DFT results

According to EV93, a (110) film of Au8Sb (about 13 Å thick) has a DOS within ~0.2 eV of E_F of 0.381 states/eV per atom.

According to r²SCAN+D3(BJ), a neutral Ru-site vacancy in tetragonal Ti₃RuCu₂ (space group P4/mmm, tetragonal) (24-atom supercell) (remark: doubtful) has a net spin magnetic moment per cell of 7.305 μB.

According to r²SCAN+D3(BJ), a neutral In-site vacancy in tetragonal CaIn₂Bi (space group P4/mmm, tetragonal) (32-atom supercell) has a DOS within ~0.4 eV of E_F of 0.417 states/eV per atom.

According to TASK, tetragonal PtGaAl₄ (1 1 0) (space group I4₁/amd, tetragonal) (10.5 Å thick film) has a DOS within ~0.2 eV of E_F of 0.309 states/eV per atom.

According to MACE-MPA-0 (machine-learned potential), GdBiO3 (space group Cm) has an isotropic shear modulus μ (Hill approximation) of 27.08 GPa, a Young's modulus E in the Hill approximation of 70.85 GPa, a VRH Poisson's ratio of 0.308, a longitudinal sound speed in the polycrystalline material of 3.564 km s⁻¹, a shear sound speed (polycrystalline) of 1.877 km s⁻¹ and an elastic-constant Debye temperature T_D of 238.9 K.

According to SevenNet-l3i5 (machine-learned potential), tetragonal Ti₂Ta₅ (1 0 0) (space group I4/mmm, tetragonal) (4.9 Å thick film) has an E_surf of 2.05 J/m2.

According to DFT-PBEsol, Sn substituting for Bi in BiTaO4 (space group Pnc2) (1 in 4) has a net spin magnetic moment per cell of 1 μB and a maximum spin magnetic moment on a single atom of 0.197 μB.

At the DFT-HSE06 level, the (100) surface of CsO2Cl (space group Cmcm) (16.2 Å film) shows an electron affinity χ of 1.63 eV.

According to DFT-r2SCAN, the (10-11) surface of PbHfO3 (space group R-3) (13.9 Å film) has a valence band maximum below the vacuum level of 5.50 eV.

According to DFT-r2SCAN, L21 NbNi₂Sn (1 1 0) (8.7 Å thick film) has an E_surf of 1.43 J/m2.

According to DFT-PBEsol, monoclinic Hf₄S (0 0 1) (space group P2/c, monoclinic) (5.7 Å thick film) has a DOS within ~0.2 eV of E_F of 1.253 states/eV per atom.

According to DFT-PBEsol, Mn at the Fe position in cubic Fe₃Ge (space group Pm3̄m, cubic) (sublattice concentration 1/24) (remark: doubtful: the reference from which the result counts may be unsound) has a substitution energy E_sub of -0.04 eV.

At the DFT-HSE06 level, rhombohedral NbAu₂Ag (112̄0) (space group R3m, rhombohedral) (8.7 Å thick film) (remark: doubtful: it includes the strain energy of another functional's geometry) shows an E_surf of 1.31 J/m2.

At the DFT-PBEsol level, B at the S position in trigonal NbS (space group P3̄m1, trigonal) (sublattice concentration 1/18) (remark: doubtful) shows a substitution energy E_sub of 1.30 eV.

According to DFT (LDA), tetragonal SrIr₄Ga₂Ge₄ (0 0 1) (space group I4̄2m, tetragonal) (8.9 Å thick film) has a vacuum work function of 4.70 eV.

According to DFT (LDA), a neutral O vacancy in La4Cu4O4SSe3 (space group P4mm) (32-atom cell, from the pure elements) (remark: doubtful: it includes the strain energy of another functional's geometry) has an E_f of 6.61 eV.

According to DFT (LDA), trigonal Pt₂In₃ (0001) (space group P3̄m1, trigonal) (5.5 Å thick film) (remark: doubtful: it includes the strain energy of another functional's geometry) has an E_surf of 1.17 J/m2.

According to DFT-r2SCAN, rhombohedral Fe₂O₃ (0001) (space group R3̄c, rhombohedral) (6.6 Å thick film) (remark: doubtful) has a vacuum work function of 4.23 eV. As measured, it has a work function of 5.4 eV (α, single crystal, (0001) face, polished and annealed).

According to DFT-r2SCAN, orthorhombic EuAu₂Ge₂ (space group Fmmm, orthorhombic) has a calculated energy gap of 0.00 eV.

According to DFT-HSE06, monoclinic Ge₇SSe₃Te₃ (space group Cm, monoclinic) has a calculated largest E_g near the Fermi energy of 0.814 eV and a calculated HOMO-LUMO energy gap ΔE_HL of 0.814 eV.

According to DFT-PBEsol, orthorhombic TiNbRu₃Al (0 1 0) (space group Amm2, orthorhombic) (8.6 Å thick film) has an E_surf of 2.74 J/m2.

According to DFT-PBEsol, Pb at the Al position (8-fold site) in rhombohedral RhCo₂NiAl₄ (space group R3̄m, rhombohedral) (x_Pb = 6.25%) has a DOS within ~0.4 eV of E_F of 0.508 states/eV per atom, a spin polarization ratio near the Fermi energy of -2.65 %, a net spin magnetic moment per cell of 5.129 μB and a maximum spin magnetic moment on a single atom of 0.533 μB.

According to r²SCAN+SOC, a neutral Hf-site vacancy (site 1 of 2) in rhombohedral Hf₄VC₅ (space group R3̄m, rhombohedral) (30-atom supercell) has a DOS within ~0.4 eV of E_F of 0.388 states/eV per atom.

At the r²SCAN+SOC level, the neutral Ar interstitial in monoclinic HgGa₂Se₂Te₂ (space group C2, monoclinic) (35-site supercell, all Δμ = 0 relative to the elemental phases) (remark: doubtful: it includes the strain energy of another functional's geometry) shows an E_f of 2.08 eV.